AgCu$_{2}$Y$_{2}$ in Cmmm was studied in r²SCAN (remark: metallic, and in good metals electrons carry most of the heat), where its B/G equals 3.49, its P-wave velocity V$_{P}$ equals 3.96 km s⁻¹, its speed of sound (transverse waves) equals 1.80 km s⁻¹, its mean sound speed equals 2.03 km s⁻¹, its Θ$_{D}$ equals 222 K and its glass limit of κ$_{lat}$ equals 0.56 W m-1 K-1.
Within r²SCAN, Zr$_{4}$As$_{3}$P in R-3m is found to have an interband ε$_{2}$ at 3 eV of 12 and an interband ε$_{2}$ at 5 eV of 11.
MnPbCaCl$_{6}$ in P-31c was studied in r2SCAN+U+rVV10, where its effective mass of holes in the a–b plane equals 2.2 m_e and its effective hole mass along the crystallographic c axis equals 8.9 m_e.
NiAc$_{2}$CeO$_{6}$ in C2/m was studied in r2SCAN+U, where its ΔH$_{f}$ equals -3.15 eV/atom.
Within r2SCAN+rVV10, Y$_{2}$CaO$_{2}$ in I4/mmm is found to have a lightness (L*) of 74, a CIELAB a* of -9, a CIE b* of 48 and a C* of 49.
Within r²SCAN, CuPt$_{7}$Ca$_{2}$P$_{3}$ in I-4m2 is found to have a volume of 16.6 Å^3/atom.
GaTi$_{2}$Hf in Cmcm was studied in r²SCAN, where its d ln M/d ln V equals 1.76 and its bulk modulus (K) equals 119 GPa.
C$_{17}$H$_{12}$FN$_{3}$OS$_{2}$ in P-1 was studied in r2SCAN+rVV10, where its n(N 2p) per atom summed over filled states equals 3.4, its DOS-weighted average of E − E$_{VBM}$ over occupied N 2p states equals -4.71 eV, its n(S 3p) per atom summed over filled states equals 3.9, its DOS-weighted average of E − E$_{VBM}$ over occupied S 3p states equals -3.06 eV, its n(F 2p) per atom summed over filled states equals 5.3 and its DOS-weighted average of E − E$_{VBM}$ over occupied F 2p states equals -6.01 eV.
In$_{12}$Ir$_{6}$Sr in R-3m was studied in r²SCAN, where its DOS at E$_{F}$ equals 0.35 per eV per atom.
Bi$_{2}$YO$_{4}$I in P4/mmm was studied in r²SCAN, where its average Bader volume of Y equals 12.2 Å^3, its average Bader volume of Bi equals 20.4 Å^3, its average Bader volume of O equals 13.7 Å^3 and its average Bader volume of I equals 40.1 Å^3.
Within r²SCAN, CmPO4 in P21/c is found to have a separation between the lowest conduction band and the next one of the same spin of 0.00 eV, a hole effective mass of 11 m_e, a density-of-states mass m$_{d}$* for holes of 13 m_e, a hole effective density of states (Nv) at 300 K of 1.2e+21 per cm³ and a VB1–VB2 splitting in the spin channel of the VBM of 0.00 eV.
Within r2SCAN+rVV10, NbRb$_{5}$S$_{4}$Cl$_{2}$ in Amm2 is found to have an electron band mass of 2.20 m_e.